{"compound": "KSnFI2", "space_group": "P2_1/m", "system": "(001)-plane biaxial strain: -3%", "method": "SevenNet-l3i5+D3(BJ) (machine-learned potential)", "strain energy [meV atom⁻¹]": 3.569, "average in-plane stress (tensile positive) [GPa]": -0.580}
{"compound": "GaAl2P2As", "space_group": "P3m1", "system": "+2% strain along [11-20], no Poisson relaxation", "method": "PBEsol+D3(BJ)", "strain energy [meV atom⁻¹]": 3.844, "uniaxial stress σ (positive in tension) [GPa]": 2.973}